The recoil ejection of IrO from the surface of Ir(111), with a quarter layer of O in fcc hollows (2×2) (outward normal recoil on the IrO moiety as a whole, bridging ligands shared with neighbours included, surface coordination 9 Ir-Ir/2 O-Ir, Ir 1.22 Å down from the highest atom, 1.02 nm² surface cell, 0 K, 9.908 eV, one trajectory) was studied in r2SCAN molecular dynamics, where its force on the IrO group directed back towards the surface at 17.04 fs equals 3.68 eV/Å, its force on the IrO group directed back towards the surface at 38.04 fs equals 3.56 eV/Å, its force on the IrO group directed back towards the surface at 59.04 fs equals 4.10 eV/Å, its force on the IrO group directed back towards the surface at 83.04 fs equals 1.19 eV/Å, its force on the IrO group directed back towards the surface at 115.93 fs equals 1.96 eV/Å and its force on the IrO group directed back towards the surface at 154.93 fs equals 1.28 eV/Å.